1. transition state of the gas-phase protolysis Sc(Me-amd)Cp2 + HCl → Sc(Me-amd)CpCl + CpH, singlet path; Me-amd: N,N'-dimethylacetamidinate: ωB97X-D3(BJ) length of the breaking Sc–C bond 2.57 Å, MBO of the breaking Sc–C bond 1.22, length of the breaking H–Cl bond 1.53 Å, MBO of the breaking H–Cl bond 0.48, forming Sc–Cl bond length 2.83 Å, Mayer bond index for the forming Sc-Cl bond 0.48
2. N vacancy complexed with added hydrogen near the interface of a Si₃N₄ film with its Si(001) substrate, 2.1 Å into the a-Si₃N₄ from interface 1: DFT-HSE06 (remark: one site in one model; the defect moves or rebonds away from this site) net spin moment, q = -1 1 μB, length of the shortest bond formed by the H atom, with Si, charge state -1 1.477 Å, IAO charge of the H atom, charge state -1 -0.15 e, largest atomic Hirshfeld spin population, on Si, charge state -1 0.52 μB
3. non-crystalline InGaZnO₄ carrying 6.9 OH per nm² of surface, surface O atom (bonded to Zn and Ga, and to Zr of the adsorbate; 0.5 Å below the adsorbate-free surface's top heavy atom) beside the adsorbed product of the step O-Zr(C5H5)(NMe2)2* + H2O → O-Zr(C5H5)(NMe2)(OH)* + HNMe2 (earlier: ZrCp(NMe2)3 binds at O-H and loses NMe2 as HNMe2), adsorption density 0.86 nm⁻²: r2SCAN on r2SCAN+rVV10 geometries (remark: one small patch, and a learned potential made the glass; the surface is metastable, as it has a lower form; the product may have lower forms) net Bader charge of the oxygen atom in the ground state -1.28 e, final-state Bader charge of O, including the core-hole charge -0.80 e
4. a-InZnO (In:Zn = 1:2), hydroxyl's O at an O vacancy holding two H (charge +2): DFT-r2SCAN (remark: such values missed their lab check; a learned potential made the glass) ¹⁷O C_Q magnitude (mean of 7 sites) 5.41 MHz, min abs(C_Q) of ¹⁷O over 7 sites 4.32 MHz, highest absolute value of C_Q(¹⁷O) across 7 sites 6.52 MHz, 1σ scatter of absolute ¹⁷O C_Q values over 7 sites 0.84 MHz
5. a-GaZnO (Ga:Zn = 1:5), Zn atom (neighbours O at 1.97, 1.99 and 2.03 Å; nearest metal Zn at 2.54 Å; 4.5 Å from the defect) with the most spin in its sphere at an O vacancy holding one H (charge 0; as H on metal; the missing O was bonded to 2 Ga and 1 Zn; nearest metals Ga at 1.9 Å, Ga at 2.1 Å, Zn at 2.5 Å, Zn at 2.8 Å and Zn at 2.8 Å): LAK on r2SCAN geometries (remark: not checked against measurements; a learned potential made the glass; it may ionize in a larger cell; the isotropic part lacks core polarization; this form is never the stable one in HSE06) isotropic HFCC of ⁶⁷Zn 390 MHz, ⁶⁷Zn HFC tensor principal value of least magnitude 377 MHz, principal ⁶⁷Zn hyperfine coupling constant of intermediate magnitude 382 MHz, principal ⁶⁷Zn hyperfine coupling constant of largest magnitude 410 MHz
6. alpha-quartz silicon dioxide, Mg_Si-F_O associate, net magnetization 0 μB (q = +1), 1 μB (q = 0): HISS (remark: it has rearranged away from the named sites; a lower electronic state was found; one vibration describes it poorly; such barriers missed their lab check, and real ones can be far lower) Marcus activation energy for electron capture by the defect in charge state +1 0.28 eV, classical barrier for hole capture at charge state 0 (configuration-coordinate diagram) 1.71 eV, Marcus barrier for hole capture in charge state 0 0.47 eV
7. amorphous InGaZnO_x (In/Ga/Zn molar ratio 2/3/1), O atom (bonded to 3 Ga at 1.84 to 1.95 Å), defect-free quenched configuration #6: LAK on r2SCAN geometries (remark: such values missed their lab check; a learned potential made the glass) ¹⁷O quadrupolar coupling constant C_Q 5.94 MHz
8. ordered Hf₀.₅Zr₀.₅O₂ in Pc, Y_Zr-W_Hf associate, polar orthorhombic phase, Hf and Zr in alternate (001) planes, charge -1, spin 1, about C1 symmetry, nucleus: Hf with 7 O at 2.03 to 2.26 Å, 3.48 Å from the atom with the most spin: DD-PBE0 on HSE06 geometries (remark: hardly checked against measurements for such a metal; the isotropic part lacks core polarization) isotropic hyperfine coupling constant of ¹⁷⁷Hf 5.86 MHz, ¹⁷⁷Hf anisotropic hyperfine parameter b (A∥ = a + 2b) 0.27 MHz
9. B4 zinc(II) oxide, Na_Zn-Ag_Zn associate, global-minimum configuration found for each charge state: DFT-r2SCAN (remark: not checked against measurements) V_rel (q = -1, E_F = VBM) 9.9 Å^3, ΔV_rel (q = -1, E_F = E_C) 8.2 Å^3, formation energy shift per percent of tensile biaxial (001) strain, q = -1, at E_F = E_V -77 meV/%, dE_f/dε for uniaxial stress ∥ [100] (ε > 0 in tension, q = -1, E_F = E_VBM, min. over orientations) -25 meV/%, max. dE_f/dε over orientations (uniaxial stress ∥ [100], tensile ε > 0, q = -1, E_F = E_VBM) -18 meV/%
10. amorphous InGaZnO_x (In/Ga/Zn molar ratio 10/1/1), O atom (bonded to 4 In; 3.47 Å from the defect) at interstitial H (charge +1; as a hydroxyl; nearest metals In at 2.7 Å, In at 2.7 Å, In at 2.7 Å, In at 3.2 Å and In at 3.2 Å): DFT-r2SCAN (remark: such values missed their lab check; a learned potential made the glass; the structure isn't a minimum in HSE06) ¹⁷O quadrupolar coupling constant C_Q 2.06 MHz, quadrupolar asymmetry parameter η_Q 0.18
11. a-InZnO (In:Zn = 2:1), O atom (bonded to 2 In and 2 Zn; 2.53 Å from the defect) at an O vacancy holding one H (charge +1; as H on metal; the missing O was bonded to 4 In and 1 Zn; nearest metals Zn at 2.1 Å, In at 2.3 Å, In at 2.3 Å, In at 2.5 Å and In at 2.7 Å): LAK on r2SCAN geometries (remark: such values missed their lab check; a learned potential made the glass; the sign means little, as η is near 1) ¹⁷O quadrupolar coupling constant C_Q -3.14 MHz
12. polar orthorhombic (Pca21) Hf0.5Zr0.5O2 with Ag on 6.25% of the cation sites and compensating vacancies on 4.69% of the O sites, stress-free, one quasi-random Hf15Zr15Ag2O61 cell, single domain, axis 1 the long one and 3 along the polarization as counted from fluorite: DFT (LDA) (remark: not checked against measurements) d31 4.3 pm/V, d32 -4.7 pm/V, d15 4.0 pm/V, d24 16.2 pm/V